Simulation summary

## a-SiO2 with 4.1 surface OH sites per nm², band of the Si-O stretch of OH bonded to Hf and Si (mixed with the motion of the slab's own bonds; one mode per cell) at the reacting site before the step O-H* + (O)2HfCl2* → (O)3HfCl* + HCl (earlier: HfCl4 binds at O-H and loses Cl as HCl, then the grafted group loses Cl as HCl to another O-H), simulation cell of 1.5 nm²
PBEsol results
remark: not checked against measurements; one small patch, and a learned potential made the glass
infrared intensity I⊥ (per cell, field perpendicular to the surface plane): 36 km/mol

## otherwise H-covered Si(001)-2×1, band of the antisymmetric Si-H stretch of SiH3 bonded to Ge (4 modes per cell) at the reacting site after the step Si2H6(g) → SiH3* + SiH3* (at the two atoms of one dimer (bare Ge and bare Ge)), 2.4 nm² cell
rev-vdW-DF2 results
remark: not checked against measurements; the product may have lower forms
infrared intensity I⊥ (per cell, field perpendicular to the surface plane): 8.4 km/mol